Computed values

HSE06 on r2SCAN geometries gives O-substituted AlSb (F-43m, 3.12% O occupancy on the Sb site, 5.4×10²⁰ cm⁻³) (neutral dopant superlattice, lattice fixed at the undoped r2SCAN+rVV10 value, 3m site, without SOC) (remark: not checked against measurements) a calculated average minority-spin in-gap impurity band energy relative to the VBM of 1.25 eV, a calculated lower edge of the minority-spin impurity band in the gap relative to the VBM of 0.81 eV, a calculated energy from the top of the valence band to the top of the minority-spin impurity band within the bandgap of 1.35 eV, an occupied fraction of the minority-spin impurity band in the gap of 0.0 %, an O character of the minority-spin in-gap impurity band of 7 % and a proportion of the impurity-induced minority-spin gap states on the oxygen atom's nearest neighbours of 24 %.
TASK on r2SCAN+rVV10 geometries predicts that Hf-substituted 2H-MoTe$_{2}$ (P63/mmc, 4.17% of Mo replaced, N_Hf = 5.4×10²⁰ cm⁻³) (bulk, supercell with neutral dopants, fixed undoped r2SCAN+rVV10 lattice, Wyckoff site symmetry mm2, spin-orbit coupling omitted) (remark: not checked against measurements; another form is close in energy, and other methods may prefer it) has a calculated average minority-spin in-gap impurity band energy relative to the VBM of 0.27 eV, a calculated lower edge of the minority-spin impurity band in the gap relative to the VBM of 0.23 eV, a calculated energy from the top of the valence band to the top of the minority-spin impurity band within the bandgap of 0.33 eV, an occupied fraction of the minority-spin impurity band in the gap of 0.0 %, a Hf character of the minority-spin in-gap impurity band of 7 % and a proportion of the impurity-induced minority-spin gap states on the hafnium atom's nearest neighbours of 7 %.
r2SCAN on r2SCAN+rVV10 geometries gives HfS$_{2}$ in space group P-3m1 doped to 3.1×10²⁰ cm⁻³ with V on the Hf sublattice (2.08% of sites) (layered bulk, neutral dopants in a periodic supercell, undoped r2SCAN+rVV10 lattice parameters, without SOC) (remark: not checked against measurements) a calculated average minority-spin in-gap impurity band energy relative to the VBM of 1.23 eV, a calculated lower edge of the minority-spin impurity band in the gap relative to the VBM of 1.17 eV, a calculated energy from the top of the valence band to the top of the minority-spin impurity band within the bandgap of 1.29 eV, an occupied fraction of the minority-spin impurity band in the gap of 0.0 %, a V character of the minority-spin in-gap impurity band of 74 % and a proportion of the impurity-induced minority-spin gap states on the vanadium atom's nearest neighbours of 9 %.
TASK on r2SCAN geometries gives a 3C-SiC crystal (F-43m) with 3.0×10²¹ zinc atoms per cubic centimeter incorporated on 6.25% of its carbon sites (regularly spaced neutral dopants, constrained to the pristine r2SCAN cell, no SO coupling) (remark: not checked against measurements; the valence band edge is ill-defined) a calculated average minority-spin in-gap impurity band energy relative to the VBM of 1.70 eV, a calculated lower edge of the minority-spin impurity band in the gap relative to the VBM of 1.51 eV, a calculated energy from the top of the valence band to the top of the minority-spin impurity band within the bandgap of 2.17 eV, an occupied fraction of the minority-spin impurity band in the gap of 84 %, a Zn character of the minority-spin in-gap impurity band of 29 % and a proportion of the impurity-induced minority-spin gap states on the zinc atom's nearest neighbours of 30 %.